Calculated properties

Cd2BiCl in R-3m by r2SCAN meta-GGA -> density of states within about 0.2 eV of the Fermi level 0.270 states/eV per atom, mean Fermi velocity 7.168 10⁵ m/s
CuO in P42/mmc, -1.5% uniaxial strain along [001] by DFT (PBE) -> density of states within about 0.2 eV of the Fermi level 0.551 states/eV per atom, mean Fermi velocity 2.999 10⁵ m/s, energy relative to the unstrained cell 1.990 meV/atom, uniaxial stress, positive in tension -3.539 GPa
Hf$_2$V$_2$Si$_3$Ge in Pm, monoclinic by revPBE -> density of states within about 0.2 eV of the Fermi level 0.549 states/eV per atom
B2 rhodium aluminide in Pm$\bar{3}$m, cubic by DFT (PBE) -> density of states within about 0.2 eV of the Fermi level 0.286 states/eV per atom, mean Fermi velocity 5.455 10⁵ m/s
AgCuAl$_2$ in P3m1, trigonal by DFT (PBEsol) -> density of states within about 0.2 eV of the Fermi level 0.272 states/eV per atom, mean Fermi velocity 8.647 10⁵ m/s, Drude plasma energy (mean over directions) 6.844 eV, Drude plasma energy (in the basal plane) 6.968 eV, resistivity times mean free path, ρλ (mean over directions) 10.94 10⁻¹⁶ Ω m², resistivity times mean free path, ρλ (in the basal plane) 10.52 10⁻¹⁶ Ω m²
NbWTe4, ultrathin sheet by r2SCAN+SOC -> density of states within about 0.2 eV of the Fermi level 0.586 states/eV per atom, mean in-plane Young's modulus of the sheet 70.69 N/m
Co2NiSi6 in I4/mmm by DFT-LDA -> density of states within about 0.2 eV of the Fermi level 0.259 states/eV per atom
TiWCN in P3m1, trigonal, -3% axial strain along [0001] at fixed cross-section by DFT-LDA -> density of states within about 0.2 eV of the Fermi level 0.501 states/eV per atom, mean Fermi velocity 2.515 10⁵ m/s, largest spin moment on one atom 0.000 μB, energy relative to the unstrained cell 25.21 meV/atom, uniaxial stress, positive in tension -28.71 GPa
Nb2CO in P-6m2 by DFT (PBEsol) -> density of states within about 0.2 eV of the Fermi level 0.128 states/eV per atom
CaSi$_2$ (calcium disilicide) in Fm$\bar{3}$m, cubic by r2SCAN meta-GGA -> density of states within about 0.2 eV of the Fermi level 0.423 states/eV per atom, mean Fermi velocity 6.033 10⁵ m/s, energy relative to the R-3m structure 978.7 meV/atom
TaSi$_2$C$_3$ in P3m1, trigonal, -1% equibiaxial strain in (0001) by DFT-LDA -> density of states within about 0.2 eV of the Fermi level 0.438 states/eV per atom
Mn$_2$SbPSe$_6$ in R3, rhombohedral, -2.4% equibiaxial strain in (0001) by rVV10 -> density of states within about 0.2 eV of the Fermi level 0.395 states/eV per atom, spin polarisation near the Fermi level 62.20 %, largest spin moment on one atom 3.643 μB, energy relative to the unstrained cell 6.017 meV/atom, mean in-plane stress, positive in tension -1.328 GPa